{"formula": "free pair of neutral niobium and molybdenum atoms", "case": "lowest electronic state found, relative to the separated-atom limit", "xc": "scalar-relativistic CCSD(T)", "remark": "not checked against measurements", "interatomic potential energy U(r) at r = 0.45 Å [eV]": 3507.2, "interatomic potential energy U(r) at r = 0.5 Å [eV]": 2516.3, "interatomic potential energy U(r) at r = 0.6 Å [eV]": 1408.3, "interatomic potential energy U(r) at r = 0.7 Å [eV]": 843.2, "interatomic potential energy U(r) at r = 0.8 Å [eV]": 510.8, "interatomic potential energy U(r) at r = 0.9 Å [eV]": 304.3}
{"formula": "nickel monosilicide (NiSi)", "sg": "Pnma, orthorhombic", "case": "interstitial Ge diffusion, lattice parameters b < a < c", "xc": "RPBE on r2SCAN geometries", "remark": "not checked against measurements", "diffusion barrier along [010] [eV]": 1.49, "migration energy for three-dimensional diffusion [eV]": 1.72, "E_sol of Ge at the highest saddle point (μ_Ge = E_bulk) [eV]": 4.72, "true interstitial energy above the ground-state configuration on a host lattice site [eV]": 1.30, "activation energy for migration as a true interstitial, with no stop on a host atom's site [eV]": 0.43}
{"formula": "gallium(III) arsenide (GaAs)", "case": "F substituting for As, defect charge +2, F in a relaxed off-site position, scattering by free carriers excluded, 1e20 defects per cm³", "xc": "HSE06 (partly with r2SCAN force constants) + T-matrix and Boltzmann transport", "remark": "the same calculation in r2SCAN missed its lab check on dopants that give free carriers", "κ_lat at 300 K with the defects modeled as pure mass disorder [W/(m K)]": 39.9}
{"formula": "4H-silicon carbide", "sg": "P6_3mc, hexagonal", "case": "vacancy on the Si sublattice, 4H polytype, charge -3, spin 1/2, on the quasi-cubic site of Si, about Cs symmetry, nucleus: C with 4 Si at 1.88 to 1.90 Å, 2.99 Å from the atom with the most spin, mean of 2 alike", "xc": "DFT-HSE06", "smallest-magnitude principal value of the ¹³C hyperfine tensor [MHz]": 3.04, "¹³C hyperfine tensor eigenvalue with the second-largest absolute value [MHz]": 3.23, "¹³C hyperfine principal value Azz (largest in magnitude) [MHz]": 7.17, "core contribution to A_iso(¹³C) [MHz]": -0.94}
{"formula": "H2O(aq) + Zn(OH)(OGa(OH)2(H2O))(H2O)2(aq) → Ga(OH)3(H2O)(aq) + Zn(OH)2(H2O)2(aq)", "case": "solutes in molecular (undissociated) form, 1 M in pure water, implicit solvation only", "xc": "ωB97M-V/C-PCM//B3LYP-D4", "remark": "checked against only a few measurements", "Gibbs free energy of reaction at 25 °C [kJ/mol]": 85.1}
{"formula": "ruthenium metal (Ru)", "sg": "P6_3/mmc, hexagonal", "case": "exchange of a solute Zn atom with a neighboring Ru vacancy, d = 2.64 Å, Δ(x, y, z) = (0.33, 0.67, 0.5) in fractional coordinates", "xc": "RPBE + a wind-force scattering model", "remark": "the same calculation in r2SCAN missed its lab check; its sign is often wrong in transition metals", "wind effective charge–resistivity product K for current along the hop direction (negative if the atom is pushed with the electrons) [micro-ohm cm]": 47}
{"formula": "reaction Cu(hfac)2* → Cu(CF3C(O)CC(CF3)O)(hfac)* + H* on Al-terminated θ-CuAl2(001) precovered with 1.1 hfac per nm²", "case": "1.83 nm² cell, hfac: hexafluoroacetylacetonate", "xc": "harmonic transition-state theory on r2SCAN+rVV10//rev-vdW-DF2", "remark": "the same calculation in rev-vdW-DF2 missed its lab check on clean surfaces' barriers; the surface itself rearranges; the layer rearranges into a higher form than its reference, and a lower one may exist; may be too fast, as any rise to the separated fragments isn't counted", "lg(k_fwd/s⁻¹) at 200 °C": -15.3, "lg(k_fwd/s⁻¹) at 300 °C": -10.2, "lg(k_fwd/s⁻¹) at 400 °C": -6.6, "log10 of the reactive sticking coefficient at 300 °C, neglecting site blocking by the layer": 0.0}
{"formula": "amorphous InGaZnO_x (In/Ga/Zn molar ratio 1/1/2)", "case": "Zn atom (bonded to 4 O; 3.58 Å from the defect) at an O vacancy (charge +2; the missing O was bonded to 1 In, 1 Ga and 2 Zn; nearest metals Zn at 1.7 Å, In at 2.3 Å, Ga at 2.5 Å, Zn at 3.1 Å and Zn at 3.3 Å)", "xc": "DFT-r2SCAN", "remark": "such values missed their lab check; a learned potential made the glass; includes a lasting rearrangement of the glass", "⁶⁷Zn quadrupolar coupling constant C_Q [MHz]": 24.1, "quadrupole asymmetry parameter η": 0.19}
{"formula": "silicon (Si)", "case": "complex of a Se substitutional and interstitial O, charge +2, Cs symmetry, atom: the defect's O, with 2 Si as neighbours", "xc": "DFT-r2SCAN", "single-atom spring constant k_max along the stiffest direction with all other atoms clamped [eV/Å²]": 59.7, "on-site IFC (intermediate axis, other atoms fixed) [eV/Å²]": 3.77, "smallest eigenvalue of the on-site force-constant matrix with all other atoms held fixed [eV/Å²]": 1.35}
{"formula": "InP(100)-(2×2), ending in P dimers with one H each", "case": "etch step *PH + HF(g) → F (on 2 In) + *PH-H (HF splitting its H-F bond), 1.39 nm² slab cell", "xc": "r2SCAN+rVV10", "remark": "not checked against measurements", "adsorption energy before reaction (negative if bound) [eV]": -0.38, "ΔE_rxn (separated reactants → product) [eV]": -0.66}
{"formula": "[In(HCO3)(OH)(H2O)4]⁺(aq)", "case": "octahedral, singlet, ligand bound by 1 O, protonated at O; ligand, in any protonation state: carbonate", "xc": "B3LYP-D4/C-PCM with no outer waters", "oxygen–hydrogen bond length for the most positive hydrogen [Å]": 0.973, "zero-point vibrational energy (ZPVE) [kJ/mol]": 366.3, "coordination number of the In center": 6}
{"formula": "BaSnO3 (perovskite)", "case": "(110) film at +2% biaxial strain, space group Ibam, pseudocubic axes a ≤ b, single domain at 0 K and fixed strain", "xc": "DFT (LDA)", "remark": "not checked against measurements; the gap is narrow, which makes responses unsure", "orientationally averaged static dielectric constant": 21.8, "static εr perpendicular to the film surface": 19.2, "static k-value in the a direction": 21.1, "static relative permittivity along the b axis": 21.1, "c-axis static dielectric constant": 23.1}
{"formula": "adsorbed atomic Cl on the Si termination of C54-TiSi2(111) with Si preadsorbed at 8.8 atoms nm⁻²", "case": "slab cell with a surface area of 1.36 nm²", "xc": "rev-vdW-DF2", "remark": "this method missed its lab check on clean surfaces", "energy of adsorption (negative = exothermic) [eV]": -3.26, "shift in adsorption energy vs. the clean surface (positive if weaker) [eV]": 0.03}
{"formula": "monoclinic ZrO2", "sg": "P21/c", "case": "Cr on Zr's site, net spin 2 μB at charge 0 and 3 μB at charge -1", "xc": "HISS", "remark": "such barriers missed their lab check, and real ones can be far lower", "classical barrier to electron trapping by the defect in charge state 0, from configuration-coordinate curves [eV]": 1.55, "Eb (Marcus), electron capture, q = 0 [eV]": 1.90}
{"formula": "As in place of one Ni atom 0.7 Å below the Ni-terminated δ-Ni2Si(100) surface", "case": "axes b < a < c, As relaxes off the site", "xc": "RPBE on rescaled rev-vdW-DF2 geometries", "remark": "the same calculation in rev-vdW-DF2 missed its lab check on pure metals; the clean slab may be magnetic", "E_sub (As from AsH3(g) − 3/2 H2(g), Ni to FM bulk Ni) [eV]": -0.14}
{"formula": "free pair of neutral aluminum and indium atoms", "case": "lowest state found, impact parameter b = 0, vs. Ecm", "xc": "scalar-relativistic Hartree-Fock", "remark": "not checked against measurements", "minimum interatomic separation R_min in a collision at 1 eV [Å]": 2.121, "minimum interatomic separation R_min in a collision at 3 eV [Å]": 1.922, "minimum interatomic separation R_min in a collision at 10 eV [Å]": 1.624, "minimum interatomic separation R_min in a collision at 30 eV [Å]": 1.316, "minimum interatomic separation R_min in a collision at 100 eV [Å]": 1.019, "minimum interatomic separation R_min in a collision at 300 eV [Å]": 0.783}
{"formula": "2H-WSe2 (P63/mmc) with Ta on 4.17% of the W sites (6.7×10²⁰ cm⁻³)", "case": "bulk layered crystal, periodic array of neutral dopants, at the undoped r2SCAN+rVV10 lattice, no spin-orbit coupling", "xc": "LAK on r2SCAN+rVV10 geometries", "remark": "the same calculation in HSE06 missed its lab check; the sampled k-points may miss some valleys", "m*h,opt of the undoped host at matched carrier density with jellium compensation [m_e]": 0.830, "bare plasma energy of the undoped host with the same number of holes in jellium [eV]": 1.06}
{"formula": "the gas-phase reaction Al(CH3CH(CH2)CH3)Cl2 → AlCl2 + CH3CH(CH2)CH3", "xc": "optB88-vdW//PBE0-D3(BJ)", "remark": "not checked against measurements", "ΔH_298K of reaction [kJ/mol]": 309.5}
{"formula": "antipolar orthorhombic (Pbca) ZrO2 doped with 6.25 cat.% Ti", "case": "Zr30Ti2O64 SQS supercell, one configuration, matched to the polar phase's (001) plane at +1% biaxial strain, own lowest-energy orientation", "xc": "r2SCAN+rVV10", "remark": "not checked against measurements", "shortest edge length of the pseudo-cubic unit cell [Å]": 4.970, "intermediate pseudocubic lattice constant [Å]": 5.091, "longest pseudocubic axis [Å]": 5.317}
{"formula": "amorphous InGaZnO4 (cooled at 3 K/ps)", "case": "Zn atom (bonded to 4 O; to 5 O without the defect; 3.81 Å from the defect) at an O vacancy holding one H (charge -1; as H on metal; the missing O was bonded to 2 In, 1 Ga and 1 Zn; nearest metals In at 1.3 Å, In at 2.1 Å, Ga at 2.3 Å, Zn at 2.7 Å and Ga at 3.4 Å)", "xc": "DFT-r2SCAN", "remark": "such values missed their lab check; a learned potential made the glass; metals trap two of the electrons, and in HSE06 such forms are almost never as stable as charge +1", "⁶⁷Zn quadrupolar coupling constant C_Q [MHz]": -23.4, "quadrupole asymmetry parameter η": 0.63}
{"formula": "gaseous ZrCl4(NCMe)⁻", "case": "doublet, in loosely held pieces, anion of: (acetonitrile)tetrachlorozirconium", "xc": "ωB97X-D3(BJ)", "vibrational zero-point energy [eV]": 1.378}
{"formula": "gas-phase dissociative ionization e⁻ + SiCl2(thf) → SiCl2⁺ + THF + 2 e⁻", "case": "thf: tetrahydrofuran", "xc": "ωB97M-V//ωB97X-D3(BJ)", "remark": "not checked against measurements", "thermochemical reaction threshold ΔE(0 K) [eV]": 10.44}
{"formula": "gaseous Mo(cyclo[NSiH2NHSiH2])F5", "xc": "ωB97X-D3(BJ)", "permanent electric dipole moment (μ) [D]": 6.85}
{"formula": "MoOCl2* → MoOCl* + Cl* on Mo(321)", "xc": "optB88-vdW//rev-vdW-DF2", "remark": "this method puts whole depositions too far uphill", "energy of reaction with all species adsorbed separately [eV]": -0.70}
{"formula": "substitutional defect Cu_In in an unsupported InSe sheet one monolayer thick", "xc": "DFT-HSE06", "remark": "a charge is only barely stable", "stable charge state at midgap Fermi level [e]": 0.00, "largest stable q (signed) [e]": 1, "lowest accessible stable charge state q [e]": -1}
{"formula": "gas-phase reaction BCpMe2 → BMe2 + Cp", "xc": "ωB97M(2)//PBE0-D3(BJ)", "remark": "not checked against measurements", "DH_298 (bond dissociation enthalpy) [kJ/mol]": 367.9}
{"formula": "Al0.25Ga0.75N(0001)–Al2O3 interface structure", "case": "O atom (bonded to 3 Al at 1.78 to 2.00 Å; 6.4 Å from the defect's centre; 5.0 Å into the amorphous Al2O3 from the interface at the Ga face (0001) of Al0.25Ga0.75N) at an O vacancy (charge +1; spin moment 1 μB; 3.2 Å into the amorphous Al2O3 from the interface at the N face (000-1) of Al0.25Ga0.75N) in a stack", "xc": "HSE06 ΔSCF", "remark": "atoms' shifts narrowly missed their lab check; one small model of the interface; the glass has partly ordered; the mean of any spin-split line", "change in the same atom's O 1s binding energy on introducing the defect [eV]": 0.23}
{"formula": "rutile TiO2 with 2 Ti replaced by Ga and 2 interstitial hydrogen in a supercell of 8 formula units", "case": "lowest in energy of the configurations sampled, zero-stress P1 structure, undistorted rutile axes a ≤ b, monodomain at 0 K with strain held fixed", "xc": "r2SCAN+rVV10 with PBEsol's Born charges and ε∞", "remark": "this method missed its lab check; undoped rutile TiO2 comes out much too soft", "lowest principal static dielectric constant": 45.4, "intermediate principal value of the static permittivity tensor": 51.7, "static dielectric constant κ along the highest-permittivity principal axis": 84.6}
{"formula": "Y-doped polar orthorhombic HfO2 (Pca2₁) with Y on 6.25% of cation sites and charge-compensating vacancies on 1.56% of O sites", "case": "(001)-oriented film at +2% biaxial strain, single Hf30Y2O63 special quasirandom structure", "xc": "DFT (LDA)", "remark": "not checked against measurements", "calculated energy band gap (counting any defect levels) [eV]": 3.38}
{"formula": "gas-phase reaction BMe2(SMe) → BMe2 + SMe", "xc": "ωB97M(2)//PBE0-D3(BJ)", "remark": "not checked against measurements", "DH_298 (bond dissociation enthalpy) [kJ/mol]": 449.2}
{"formula": "P21/c HfO2 with 3.12% of the cations replaced by Ba, charge-balanced by O vacancies at 1.56% site concentration", "case": "Hf31BaO63 SQS supercell, one configuration, matched to the polar phase's (111) plane at +2% biaxial strain, own lowest-energy orientation", "xc": "DFT-r2SCAN", "remark": "not checked against measurements", "average clamped static dielectric constant": 18.9, "out-of-plane static dielectric constant (constant strain, long axis ~55° and twofold axis ~55° from the film normal, normal inside the obtuse angle)": 20.1, "average ion-clamped dielectric constant ε∞": 4.66, "lowest eigenvalue of the clamped static dielectric tensor": 15.6, "middle eigenvalue of the static dielectric tensor at fixed strain": 20.3, "largest principal static dielectric constant at fixed strain": 20.7}
{"formula": "an As vacancy near the interface of Al2O3 on cation-terminated In0.5Ga0.5As(001)", "case": "7.9 Å into the In0.5Ga0.5As from interface 2, the lower cation-terminated (001) face of In0.5Ga0.5As against Al2O3, at a site bonded to 2 Ga + 2 In, Fermi level at the VBM of In0.5Ga0.5As, against grey As", "xc": "DFT-r2SCAN", "remark": "one site in one model; the defect moves or rebonds away from this site; not converged with the cell's size; not checked against measurements", "defect formation energy in charge state -3 [eV]": 4.88}